First-principles data

PBE+D3(BJ) gives Bi2O2Se in I4/mmm a lowest optical phonon at the zone centre (negative if imaginary) of 51.07 cm⁻¹.
DFT-PBE predicts that KLiAu2S2 in Amm2 (+1.6% biaxial strain in the (001) plane) has a lowest optical phonon at the zone centre (negative if imaginary) of -190.4 cm⁻¹.
PET-MAD-S 1.6 (machine-learned potential) gives CaZn2P2 in #164 (on the lattice of CaZn2As2) a lowest optical phonon at the zone centre (negative if imaginary) of 86.73 cm⁻¹.
SevenNet-l3i5 (machine-learned potential) gives SrBa2F6 in #164 a lowest optical phonon at the zone centre (negative if imaginary) of 57.91 cm⁻¹.
DFT-PBE gives ordered Ga0.625Al0.375N in #156 a lowest optical phonon at the zone centre (negative if imaginary) of 65.37 cm⁻¹, a mean electronic relative permittivity of 5.382, a long-wavelength refractive index (mean over directions) of 2.320 and a birefringence (extraordinary less ordinary index) of 0.035.
PET-OMat-S (machine-learned potential) predicts that Hg2Sn2S3Te in #47 has a lowest optical phonon at the zone centre (negative if imaginary) of -103.1 cm⁻¹.
SevenNet-l3i5 (machine-learned potential) predicts that FeCoPt in #44 (remark: doubtful: it relaxed to a cell whose proportions differ from the given one's by over 8%) has a lowest optical phonon at the zone centre (negative if imaginary) of 109.1 cm⁻¹.
PET-MAD-S 1.6 (machine-learned potential) predicts that ordered HgS0.8Se0.2 in #71 has a lowest optical phonon at the zone centre (negative if imaginary) of -146.2 cm⁻¹.
DFT (LDA) predicts that CdCl2 in #166 has a lowest optical phonon at the zone centre (negative if imaginary) of 136.2 cm⁻¹.
SevenNet-l3i5 (machine-learned potential) predicts that HfTa3O8 in #65 has a lowest optical phonon at the zone centre (negative if imaginary) of -196.2 cm⁻¹.
MACE-MPA-0 (machine-learned potential) gives TaIrAl2 in #119 a lowest optical phonon at the zone centre (negative if imaginary) of 87.55 cm⁻¹.
GFN1-xTB (tight binding) predicts that Ga4AlP2As3 in I-4m2 has a lowest optical phonon at the zone centre (negative if imaginary) of 53.54 cm⁻¹.
DFT-PBEsol gives Cd4SSeTe2 in #6 (+1.5% biaxial strain in the (001) plane) a lowest optical phonon at the zone centre (negative if imaginary) of 26.74 cm⁻¹.
GFN1-xTB (tight binding) gives ordered Sn0.25Si0.75 in #115 a lowest optical phonon at the zone centre (negative if imaginary) of 74.04 cm⁻¹.
SevenNet-l3i5 (machine-learned potential) gives Ti2MnFe in #123 a lowest optical phonon at the zone centre (negative if imaginary) of 186.4 cm⁻¹.
BLYP predicts that Al2Ru in #225 has a lowest optical phonon at the zone centre (negative if imaginary) of 212.5 cm⁻¹.
SevenNet-l3i5 (machine-learned potential) gives Sc2InGaO6 in P-3m1 a lowest optical phonon at the zone centre (negative if imaginary) of 59.59 cm⁻¹.
GFN1-xTB (tight binding) gives a sheet of ZrTiSe4 a lowest optical phonon at the zone centre (negative if imaginary) of 29.85 cm⁻¹.
SCAN gives fluorite-type CoSi2 in Fm-3m a lowest optical phonon at the zone centre (negative if imaginary) of 325.0 cm⁻¹.
DFT-PBEsol predicts that Cd3MgZn2O6 in #157 (+1% uniaxial strain along [11-20], other dimensions held) has a lowest optical phonon at the zone centre (negative if imaginary) of 70.52 cm⁻¹.
DFT-PBEsol gives In2GaAlN4 in I-4 (+3% biaxial strain in the (001) plane) a lowest optical phonon at the zone centre (negative if imaginary) of 147.3 cm⁻¹.
SevenNet-l3i5 (machine-learned potential) predicts that orthorhombic BaTiO3 (-1.2% biaxial strain in the (100) plane) has a lowest optical phonon at the zone centre (negative if imaginary) of -137.4 cm⁻¹.
DFT-PBEsol predicts that CoPd in P-6m2 has a lowest optical phonon at the zone centre (negative if imaginary) of 143.3 cm⁻¹.
DFT-PBE predicts that Ge2SSe in R-3m has a lowest optical phonon at the zone centre (negative if imaginary) of -106.0 cm⁻¹.